compound, space group, theory, D_calc [g/cm^3], average distance from each atom to its closest neighbor [Å], lattice parameter along the a axis [Å], unit-cell parameter c [Å], mean first-shell distance at the In site [Å]
In5N2P2Sb, R3m, r²SCAN, 5.682, 2.357, 3.969, 50.50, 2.384